beta-CuSe, point defect Va_Cu⁰, site 4c at 0 0.08 0.25, Cu-rich
functional: r²SCAN
formation energy E_f: 0.45 eV

Fe4CoGa2 intermetallic [R-3m], point defect Va_Co⁰, Co-rich
functional: r²SCAN
formation energy E_f: 0.80 eV